{"compound": "ZrBrCl", "space_group": "R3m, rhombohedral", "system": "2D sheet, thickness of 4 layers", "method": "LDA", "remark": "doubtful", "E_vac − E_F [eV]": 4.3}